PET-MAD-S 1.6 (machine-learned potential) predicts that RaSiCl6 [R-3] has a minimum optical phonon frequency ω_min at the Γ point (imaginary modes negative) of 35.14 cm⁻¹. r2SCAN gives wurtzite InN a minimum optical phonon frequency ω_min at the Γ point (imaginary modes negative) of 87.14 cm⁻¹.